{"compound": "Cd4HgSSe4", "space_group": "R3m", "system": "(11-20) surface, 6.4 Å film", "method": "DFT-PBEsol", "ionization energy [eV]": 5.57}
{"compound": "trigonal C5Ge", "space_group": "P3m1", "system": "(11-20) surface plane, 8.3 Å film", "method": "HSE03", "ionization energy [eV]": 5.16}